{"compound": "Y₃Ni₄Sn₄ intermetallic", "space_group": "#71", "method": "r2SCAN+rVV10", "mean density of states in a window of roughly ±0.4 eV centred on E_F [states/eV per atom]": 0.619}
{"compound": "Sc₃Ga₂N₅ (scandium gallium nitride)", "space_group": "#119", "method": "DFT (PBEsol)", "G_VRH [GPa]": 55.77, "Hill-averaged Young's modulus [GPa]": 149.9, "second-order elastic constant C11 [GPa]": 274.7, "second-order elastic constant C12 [GPa]": 68.79, "second-order elastic constant C13 [GPa]": 134.8}